| Crystal | Case | Theory | Ionization potential [eV] |
|---|---|---|---|
| GaSb | (110) film, about 9 Å thick, with P for the outermost Sb | LDA | 5.1 |